r²SCAN run on monoclinic Ni2Pd3Cu4 [C2/m] finished: average atomic basin volume of nickel from Bader analysis = 11.2 Å^3, average atomic basin volume of palladium from Bader analysis = 15.3 Å^3, average atomic basin volume of copper from Bader analysis = 11.1 Å^3
r²SCAN run on Ho2RuB6 [Pbam] finished: average atomic basin volume of holmium from Bader analysis = 13.1 Å^3, average atomic basin volume of ruthenium from Bader analysis = 14.6 Å^3, average atomic basin volume of boron from Bader analysis = 9.0 Å^3
r²SCAN+rVV10 run on triclinic C3H4KN9O3 [P-1] finished: average atomic basin volume of potassium from Bader analysis = 20.4 Å^3, average atomic basin volume of carbon from Bader analysis = 6.6 Å^3, average atomic basin volume of oxygen from Bader analysis = 17.4 Å^3, average atomic basin volume of nitrogen from Bader analysis = 12.3 Å^3, average atomic basin volume of hydrogen from Bader analysis = 3.5 Å^3
r²SCAN run on ZrNiPtIn [F-43m] finished: average atomic basin volume of zirconium from Bader analysis = 13.2 Å^3, average atomic basin volume of nickel from Bader analysis = 15.1 Å^3, average atomic basin volume of platinum from Bader analysis = 22.6 Å^3, average atomic basin volume of indium from Bader analysis = 16.6 Å^3